formula & case & theory & remark & ¹⁷O QCC (C_Q) [MHz] \\
\hline
a-InGaZnO₄ & O atom (bonded to 2 In and 1 Ga; to 3 In and 1 Ga without the defect; 2.80 Å from the defect) at interstitial H (charge -1; as H on metal; nearest metals In at 1.7 Å, Ga at 1.9 Å, Ga at 2.9 Å, In at 3.4 Å and In at 3.5 Å) & HSE06 on r²SCAN geometries & such values missed their lab check; a learned potential made the glass; usually not the lowest form at this charge & 4.83 \\